Calculated properties

According to r2SCAN, NiFe2Se4 (C2/m) has a computed band gap of 0.00 eV.